compound  symmetry  method  result
tychite (Na6Mg2(CO3)4(SO4))  -  r²SCAN  mean net atomic charge of Na from Bader analysis 0.90 e; mean net atomic charge of Mg from Bader analysis 1.78 e; mean net atomic charge of C from Bader analysis 2.38 e; mean net atomic charge of S from Bader analysis 4.03 e; mean net atomic charge of O from Bader analysis -1.40 e
Na2ReH9  Pnma  r²SCAN  mean net atomic charge of Na from Bader analysis 0.88 e; mean net atomic charge of Re from Bader analysis 1.20 e; mean net atomic charge of H from Bader analysis -0.33 e
ZrRuAl3  Pm-3m  r²SCAN  mean net atomic charge of Zr from Bader analysis 1.29 e; mean net atomic charge of Ru from Bader analysis -4.15 e; mean net atomic charge of Al from Bader analysis 0.95 e
Ca4Mg2Ag5  Ibam  r²SCAN  mean net atomic charge of Ca from Bader analysis 1.33 e; mean net atomic charge of Mg from Bader analysis 1.33 e; mean net atomic charge of Ag from Bader analysis -1.59 e
PaPtCu  P6_3/mmc  r²SCAN  mean net atomic charge of Pa from Bader analysis 1.64 e; mean net atomic charge of Pt from Bader analysis -1.42 e; mean net atomic charge of Cu from Bader analysis -0.22 e
Y3S4  I4/mmm  r²SCAN  mean net atomic charge of Y from Bader analysis 1.93 e; mean net atomic charge of S from Bader analysis -1.44 e
Cs2MnO4 (cesium manganate)  Pnma  r²SCAN+U  mean net atomic charge of Cs from Bader analysis 0.89 e; mean net atomic charge of Mn from Bader analysis 1.99 e; mean net atomic charge of O from Bader analysis -0.95 e
Sr6MgIn5  Immm  r²SCAN  mean net atomic charge of Sr from Bader analysis 1.26 e; mean net atomic charge of Mg from Bader analysis -0.43 e; mean net atomic charge of In from Bader analysis -1.42 e
YVB4  P6/mmm  r²SCAN  mean net atomic charge of Y from Bader analysis 1.40 e; mean net atomic charge of V from Bader analysis 1.39 e; mean net atomic charge of B from Bader analysis -0.70 e
Cs2GeO2  P-1  r²SCAN+rVV10  mean net atomic charge of Cs from Bader analysis 0.80 e; mean net atomic charge of Ge from Bader analysis 1.13 e; mean net atomic charge of O from Bader analysis -1.37 e
Ti4Sb2N  Pbam  r²SCAN  mean net atomic charge of Ti from Bader analysis 1.21 e; mean net atomic charge of Sb from Bader analysis -1.42 e; mean net atomic charge of N from Bader analysis -2.01 e
Zr3Co4As4  Pm  r²SCAN  mean net atomic charge of Zr from Bader analysis 1.58 e; mean net atomic charge of Co from Bader analysis -0.15 e; mean net atomic charge of As from Bader analysis -1.04 e